{"compound": "CdO", "space_group": "Fm-3m", "system": "Lu substituting for Cd, 1 in 16", "method": "DFT-PBEsol", "N(E) within ~0.4 eV of E_F [states/eV per atom]": 0.039}
{"compound": "chromium vanadium sulfide CrV2S4", "space_group": "P-1", "method": "DFT-PBEsol", "N(E) within ~0.4 eV of E_F [states/eV per atom]": 0.585, "largest local magnetic moment (spin contribution) [μB]": 2.139}
{"compound": "Fe5Co2Ni", "space_group": "I4/mmm", "system": "neutral Ni-on-Co antisite, 32-atom cell", "method": "optPBE-vdW", "N(E) within ~0.4 eV of E_F [states/eV per atom]": 0.960, "spin polarization around the Fermi energy [%]": -60.57, "net spin magnetization integrated over the cell [μB]": 68, "largest local magnetic moment (spin contribution) [μB]": 2.674}
{"compound": "intermetallic Au6Ag2Zn3", "space_group": "C2/m", "method": "DFT-HSE06", "N(E) within ~0.4 eV of E_F [states/eV per atom]": 0.217}
{"compound": "ordered LaPd2In0.5Al1.5", "space_group": "C222", "method": "r²SCAN-L", "N(E) within ~0.4 eV of E_F [states/eV per atom]": 0.674}
{"compound": "La4Ge2As", "space_group": "I-42d", "system": "Si atom occupying an As lattice site, 1 of 4 replaced", "method": "DFT-HSE06", "N(E) within ~0.4 eV of E_F [states/eV per atom]": 0.591}
{"compound": "intermetallic RuPtAl2", "space_group": "P4/mmm", "method": "optB88-vdW", "N(E) within ~0.4 eV of E_F [states/eV per atom]": 0.203}
{"compound": "intermetallic ZrNbSn", "space_group": "I4/mmm", "method": "optB88-vdW", "N(E) within ~0.4 eV of E_F [states/eV per atom]": 0.596}
{"compound": "intermetallic HfTiMoNi", "space_group": "F-43m", "system": "neutral Ni on the Ti site, 32-atom host supercell", "method": "DFT-r2SCAN", "N(E) within ~0.4 eV of E_F [states/eV per atom]": 0.702}
{"compound": "intermetallic HfPd6In", "space_group": "P4/mmm", "method": "WC", "N(E) within ~0.4 eV of E_F [states/eV per atom]": 0.474}
{"compound": "1T-HfTe2", "space_group": "P-3m1", "system": "Ru substituting for Hf, 1 in 9", "method": "DFT-HSE06", "N(E) within ~0.4 eV of E_F [states/eV per atom]": 0.246}
{"compound": "hafnium telluride Hf3Te2", "space_group": "I4/mmm", "system": "Al atom occupying a Hf lattice site (10-fold site), 6.67% Al substitution", "method": "DFT (LDA)", "N(E) within ~0.4 eV of E_F [states/eV per atom]": 0.569}
{"compound": "Sr4Cu4BiSb3", "space_group": "Imm2", "method": "DFT-PBEsol", "N(E) within ~0.4 eV of E_F [states/eV per atom]": 0.260, "Voigt–Reuss–Hill shear modulus [GPa]": 34.82, "E_VRH [GPa]": 85.52, "maximum zone-centre vibrational frequency of the computational cell [1/cm]": 199.6, "energy of mixing ΔE_mix (reference states: SrCuBi and SrCuSb, both in space group P63/mmc) [meV atom⁻¹]": 1.715, "Poisson's ratio (Hill)": 0.228}
{"compound": "kotulskite (PdTe)", "space_group": "P63/mmc", "method": "DFT-HSE06", "remark": "doubtful", "N(E) within ~0.4 eV of E_F [states/eV per atom]": 0.360}
{"compound": "lanthanum manganese zinc nitride La2MnZnN", "space_group": "P4/mmm", "system": "neutral Zn on the La site, 30-atom host supercell", "method": "SOGGA11", "N(E) within ~0.4 eV of E_F [states/eV per atom]": 0.758, "net spin magnetization integrated over the cell [μB]": 0.000, "largest local magnetic moment (spin contribution) [μB]": 2.825}
{"compound": "HfZr2TaN4", "space_group": "P3m1", "system": "neutral Zr vacancy (site 2 of 2), 32-atom cell", "method": "r²SCAN+SOC", "N(E) within ~0.4 eV of E_F [states/eV per atom]": 0.320}
{"compound": "CaMo6S8", "space_group": "R-3", "system": "P substituting for S (next to 1 Ca and 3 Mo), 1 in 16", "method": "SG4", "N(E) within ~0.4 eV of E_F [states/eV per atom]": 0.539}
{"compound": "silver cadmium aluminum oxide AgCd2AlO4", "space_group": "I-42m", "system": "Zn atom occupying a Cd lattice site, 1 of 8 replaced", "method": "DFT-PBEsol", "N(E) within ~0.4 eV of E_F [states/eV per atom]": 0.228}
{"compound": "2H-niobium diselenide", "method": "rMGGAC", "remark": "doubtful: the cells may differ in a second way, such as a distortion that only some of them made, so their differences needn't come from the stated change", "N(E) within ~0.4 eV of E_F [states/eV per atom]": 0.699}
{"compound": "θ-Al2Cu", "space_group": "I4/mcm", "system": "Mn substituting for Cu, 12.5% Mn", "method": "DFT-r2SCAN", "N(E) within ~0.4 eV of E_F [states/eV per atom]": 0.359, "spin polarization around the Fermi energy [%]": -4.22, "net spin magnetization integrated over the cell [μB]": 2.824, "largest local magnetic moment (spin contribution) [μB]": 2.877}
{"compound": "intermetallic Ba6RhPd2Au", "space_group": "R3", "system": "Pt atom occupying a Rh lattice site, 1 of 4 replaced", "method": "HSE12s", "N(E) within ~0.4 eV of E_F [states/eV per atom]": 0.564}
{"compound": "HfTa2TiO8", "space_group": "Cm", "system": "P substituting for O (site 4 of 8), 1 in 24", "method": "DFT-PBEsol", "N(E) within ~0.4 eV of E_F [states/eV per atom]": 0.263}
{"compound": "intermetallic Sr2Au2Al", "space_group": "C2/m", "system": "neutral Al on the Au site (9-fold site), 30-atom host supercell", "method": "WC", "N(E) within ~0.4 eV of E_F [states/eV per atom]": 0.634}
{"compound": "ordered Hf0.5Ti1.5VTa2C5", "space_group": "Pm", "method": "DFT-r2SCAN", "N(E) within ~0.4 eV of E_F [states/eV per atom]": 0.319, "energy of mixing ΔE_mix (reference states: Ti2VTa2C5 and Hf2VTa2C5, both in space group R3m) [meV atom⁻¹]": 7.148}
{"compound": "intermetallic TiAu2", "space_group": "I4/mmm", "method": "r²SCAN+D3(BJ)-ATM", "N(E) within ~0.4 eV of E_F [states/eV per atom]": 0.503, "spin polarization around the Fermi energy [%]": 42.80, "largest local magnetic moment (spin contribution) [μB]": 0.466}
{"compound": "titanium aluminum arsenide Ti6AlAs2", "space_group": "P31m", "method": "LAK", "N(E) within ~0.4 eV of E_F [states/eV per atom]": 0.506}
{"compound": "intermetallic LaZn5Ga2", "space_group": "Immm", "method": "DFT-r2SCAN", "N(E) within ~0.4 eV of E_F [states/eV per atom]": 0.264}
{"compound": "intermetallic Ag4Al3", "space_group": "R3", "system": "neutral Al vacancy defect, 28-atom host supercell", "method": "DFT-PBEsol", "N(E) within ~0.4 eV of E_F [states/eV per atom]": 0.284}
{"compound": "iridium", "method": "DFT-PBEsol", "N(E) within ~0.4 eV of E_F [states/eV per atom]": 0.887}
{"compound": "silver copper selenide AgCu8Se6", "space_group": "R-3", "system": "neutral Cu interstitial, 30-atom host supercell", "method": "r²SCAN+SOC", "N(E) within ~0.4 eV of E_F [states/eV per atom]": 0.485}
{"compound": "Rh4ZnGe2", "space_group": "P4/mmm", "system": "In substituting for Zn, 1 in 4", "method": "r²SCAN+rVV10", "N(E) within ~0.4 eV of E_F [states/eV per atom]": 0.316}
{"compound": "intermetallic CaZrIr2", "space_group": "P4/mmm", "system": "neutral Ca on the Zr site, 32-atom host supercell", "method": "DFT (LDA)", "N(E) within ~0.4 eV of E_F [states/eV per atom]": 0.383}